DFT results

C-type Y<sub>2</sub>O<sub>3</sub>, Hf<sub>Y</sub>–O<sub>i</sub> center, charge 0, spin 1/2, on the Y site with 6 O at a mean 2.28 Å, about C1 symmetry, nucleus: Y with 7 O at 2.23 to 2.52 Å, 2.52 Å from the atom with the most spin by DD-PBE0 on HSE06 geometries (remark: this charge is never the stable one; the isotropic part lacks core polarization) -> ⁸⁹Y isotropic hyperfine coupling constant -0.64 MHz, ⁸⁹Y uniaxial hyperfine constant (A∥ − a<sub>iso</sub>)/2 -1.44 MHz